Within PBEsol on r2SCAN geometries, an added Ru atom in a-Al3O3N (charge -1, Fermi level at the gap centre, ⟨lowest-energy site⟩ averaged over the simulation cells) (remark: not checked against measurements; a learned potential made the glass) is found to have a formation energy in the Ru-rich limit (bulk Ru reference) of 5.56 eV and a dissolution energy with respect to a free Ru atom of -2.20 eV.

Within PBEsol on r2SCAN geometries, substitutional Al (AlOs) in osmium (P63/mmc) (remark: not checked against measurements) is found to have an Al defect formation energy (reference: elemental bulk Al) of -0.01 eV.